Q: What does SCAN give for Ga8SnGeO16 (P-1) (remark: doubtful: it includes the strain energy of another functional's geometry)?
A: The enthalpy of formation is -2.04 eV per atom.

Q: What does PBE+U give for BaMn2O6Pr (P4/mmm, #123)?
A: The enthalpy of formation is -2.71 eV per atom.

Task: estimate the GFN1-xTB (tight binding) result for O2Ti (P3121, #152) (uniaxial [11-20] strain of -0.5%).
Answer: computed Eg (direct) 3.199 eV
Experiment gives unstrained O2Ti (anatase, I41/amd) a smallest direct gap of 3.5 eV.

Q: What does DFT (r2SCAN) give for GeMg2O6Si (Cm, #8)?
A: The lattice parameter a is 12.61 Å, the lattice constant b is 2.957 Å, the c is 5.688 Å, the ρ is 3.914 g/cm^3, the nearest-neighbor distance averaged over all atoms is 1.748 Å and the conventional-cell β is 101.0 degrees.